Calculated properties

Q: What does rev-vdW-DF2 give for Cp2Ru on the clean IrO₂(110) surface (0.83 intact molecules per nm²) (remark: partly dissociated, with a bond stretched by over 18%; distant slab atoms move, so it may depend on the cell's size; the thin slab distorts)?
A: The minimum Ru-Ir distance between adsorbate Ru and surface Ir is 2.46 Å.